Computed values

DFT-r2SCAN predicts that a (116)-oriented surface of Mn2Os3Si (manganese osmium silicide) (space group I4/mmm) has a work function of 4.86 eV.

DFT-r2SCAN gives a (110)-oriented surface of SrNi2P4 (strontium nickel phosphide) (space group I4/mmm) (spin-unpolarized) a work function of 3.14 eV.

DFT-r2SCAN predicts that the (10-10) surface of Ho2Rh12As7 (space group P-3) has a work function of 4.72 eV.

DFT-r2SCAN gives a (0001)-oriented surface of Zr21Si6C6N22 (space group R-3m) a work function of 5.56 eV.

DFT-r2SCAN gives a (311)-oriented surface of Ti6Al2O (titanium aluminum oxide) (space group Fm-3m) a work function of 3.87 eV.

DFT-r2SCAN predicts that a (001)-oriented surface of intermetallic ZrPt2Cu (space group Pmmn) has a work function of 4.83 eV.

DFT-r2SCAN gives a (100)-oriented surface of intermetallic ZrMnNi4 (space group F-43m) a work function of 4.39 eV.

DFT-r2SCAN predicts that a (100)-oriented surface of intermetallic Hf2Ni (space group I4/mcm) (spin-unpolarized) has a work function of 3.82 eV.

DFT-PBEsol gives a (211)-oriented surface of CaPdGe3 (calcium palladium germanide) (space group Pm-3n) a work function of 3.99 eV.

DFT-r2SCAN predicts that a (11-5)-oriented surface of intermetallic Sc4RhSn4 (space group C2/m) has a work function of 4.16 eV.

DFT-r2SCAN predicts that a (110)-oriented surface of intermetallic Y2Cu8InSn (space group P-4m2) has a work function of 3.17 eV.

r2SCAN+rVV10 predicts that a (0001)-oriented surface of K4Ti9Sb6Te6 (space group R-3m) has a work function of 2.95 eV.

r2SCAN+rVV10 predicts that a (01-12)-oriented surface of AcO (actinium oxide) (space group R-3m) has a work function of 2.95 eV.

DFT-r2SCAN predicts that a (111)-oriented surface of Au2AsP2 (space group C2/m) has a work function of 5.19 eV.

DFT-r2SCAN gives the (101) surface of NiPd3 (space group P4/nmm) a work function of 4.69 eV.

DFT-r2SCAN gives a (111)-oriented surface of Ni5Ge3 (nickel germanide) (space group C2/c) (spin-unpolarized) a work function of 4.79 eV.

r2SCAN+rVV10 predicts that a (112)-oriented surface of Ac5AgS4 (actinium silver sulfide) (space group P4/mmm) has a work function of 2.35 eV.

DFT-r2SCAN gives a (331)-oriented surface of intermetallic ScHfPt2 (space group Fm-3m) a work function of 3.51 eV.

r2SCAN+rVV10 predicts that a (10-1)-oriented surface of NaNbTe2 (sodium niobium telluride) (space group P2_1/m) has a work function of 4.26 eV.

DFT-PBEsol gives a (221)-oriented surface of intermetallic Ti2WNi (space group Fm-3m) (spin-unpolarized) a work function of 4.11 eV.

DFT-r2SCAN predicts that a (140)-oriented surface of Ta2NbCo3Si3 (tantalum niobium cobalt silicide) (space group Amm2) has a work function of 4.46 eV.

DFT-r2SCAN predicts that a (103)-oriented surface of intermetallic Ni2CuZn2Ga (space group P4/mmm) (spin-unpolarized) has a work function of 4.82 eV.

DFT-r2SCAN predicts that the (114) surface of LiTa3Ru4 (space group I4/mmm) has a work function of 4.59 eV.

DFT-r2SCAN predicts that the (120) surface of LaNi2Ir3 (space group Amm2) (no spin) has a work function of 4.28 eV.